Computed values

Task: estimate the r2SCAN+rVV10 result for PtIrBr$_7$ (Cmc2$_1$, #36) (NM calculation).
Answer: ΔE$_f$ -0.3 eV/atom

Task: estimate the r²SCAN result for Ba$_2$La$_2$NbAs$_5$ (I4/mmm, #139).
Answer: ΔE$_f$ -1.1 eV/atom

Task: estimate the r²SCAN result for W$_3$Co$_5$B$_2$ (Cmmm, #65).
Answer: ΔE$_f$ -0.1 eV/atom

Task: estimate the r2SCAN+rVV10 result for Y$_2$GeTe$_4$ (C222, #21).
Answer: ΔE$_f$ -1.2 eV/atom

Q: What does r2SCAN+rVV10 give for InNbTe$_3$ (P$\bar{1}$, #2)?
A: The ΔE$_f$ is -0.4 eV/atom.

Q: What does r2SCAN+rVV10 give for SiP2N4S (P21)?
A: The ΔE$_f$ is -0.5 eV/atom.

Q: What does r2SCAN+rVV10 give for SnSb2O7 (C2/c)?
A: The ΔE$_f$ is -1.6 eV/atom.

Task: estimate the r²SCAN result for Cs$_2$SrSnI$_6$ (Pmn2$_1$, #31).
Answer: ΔE$_f$ -1.5 eV/atom

Task: estimate the r2SCAN+rVV10 result for tellurium dioxide (P2$_1$/c, #14).
Answer: ΔE$_f$ -1.1 eV/atom
In experiments on TeO2 (P41212), the formation enthalpy is -77.58 kcal/mol (291 K).

Task: estimate the r²SCAN result for AuHfO$_3$ (Pmmm, #47).
Answer: ΔE$_f$ -2.2 eV/atom

Q: What does r²SCAN give for Ta$_4$B$_3$ (I4$_1$/amd, #141)?
A: The ΔE$_f$ is -0.8 eV/atom.

Task: estimate the r²SCAN result for MgAlBO$_4$ (Pnma, #62).
Answer: ΔE$_f$ -3.0 eV/atom

Q: What does r²SCAN give for Fe$_6$Pd (P$\bar{3}$m1, #164)?
A: The ΔE$_f$ is 0.1 eV/atom.

Task: estimate the r²SCAN result for Sr$_8$V$_8$O$_{23}$ (I4/mmm, #139).
Answer: ΔE$_f$ -3.0 eV/atom

Q: What does r²SCAN give for WCr$_2$Be$_4$B$_4$ (I4/mmm, #139)?
A: The ΔE$_f$ is -0.2 eV/atom.

Q: What does r2SCAN+U give for InCrO$_4$ (Cmcm, #63)?
A: The ΔE$_f$ is -1.8 eV/atom.

Task: estimate the r²SCAN result for AlMo4N5 (P63/mmc).
Answer: ΔE$_f$ -0.6 eV/atom

Q: What does r²SCAN give for Cu2Al2O5 (P2/c)?
A: The ΔE$_f$ is -2.1 eV/atom.

Task: estimate the r²SCAN result for Mn$_2$Au (I4/mmm, #139).
Answer: ΔE$_f$ -0.3 eV/atom

Task: estimate the r²SCAN result for SrSn$_2$Sb$_2$As$_4$ (P$\bar{3}$m1, #164).
Answer: ΔE$_f$ -0.3 eV/atom

Q: What does r2SCAN+rVV10 give for Mg$_3$O$_2$S (Cmcm, #63)?
A: The ΔE$_f$ is -2.5 eV/atom.

Task: estimate the r²SCAN result for Cu2PdSi (C2/c) (no spin).
Answer: ΔE$_f$ -0.3 eV/atom

Task: estimate the r²SCAN result for Nb2MnC2 (P-3m1).
Answer: ΔE$_f$ -0.2 eV/atom

Q: What does r2SCAN+U give for Mg$_2$Cd$_5$FeSn$_4$O$_{16}$ (P1, #1)?
A: The ΔE$_f$ is -1.9 eV/atom.

Q: What does r²SCAN give for cesium hexafluororhenate(IV) (P$\bar{3}$m1, #164)?
A: The ΔE$_f$ is -2.8 eV/atom.

Q: What does r²SCAN give for WSi$_3$ (I4/mmm, #139)?
A: The ΔE$_f$ is 0.1 eV/atom.

Q: What does r²SCAN give for Na$_2$MgSc$_2$Te$_5$ (P3m1, #156)?
A: The ΔE$_f$ is -1.3 eV/atom.

Q: What does r2SCAN+rVV10 give for HgMn$_2$Te$_2$ (I4/mmm, #139)?
A: The ΔE$_f$ is -0.4 eV/atom.

Task: estimate the r2SCAN+rVV10 result for Mg5SiP2 (P-1).
Answer: ΔE$_f$ -0.5 eV/atom

Q: What does r2SCAN+U give for Co$_2$GeO$_5$ (R32, #155)?
A: The ΔE$_f$ is -1.4 eV/atom.

Q: What does r²SCAN give for TiWN3 (C2/m) (no spin)?
A: The ΔE$_f$ is -1.0 eV/atom.

Task: estimate the r2SCAN+U result for Ti$_2$RuO$_6$ (Cmmm, #65).
Answer: ΔE$_f$ -2.6 eV/atom